First-principles data

At the TPSS level, orthorhombic Ga₂CrMn₃ [Amm2] shows a density of states within about 0.4 eV of the Fermi level of 0.870 states/eV per atom.
According to HISS, the (112̄0) surface plane of rhombohedral RhSrF₆ [R3̄m] (10.8 Å film) has a calculated band gap of 2.60 eV.
According to DFT (r2SCAN), Co substituting for Pd in RuPt6Pd [P4/mmm] (1 in 4) (remark: doubtful: the cells may be in different spin or electronic states, so their differences needn't come from the stated change) has a change in volume per atom of -0.313 %.
According to hybrid DFT (HSE06), tetragonal Ca₂SrPSb [P4mm] has an elastic constant C44 of 12.11 GPa, a Poisson's ratio (Hill average) of 0.260, a longitudinal speed of sound in a polycrystal of 4.093 km/s, a transverse speed of sound in a polycrystal of 2.329 km/s and an elastic Debye temperature of 235.6 K.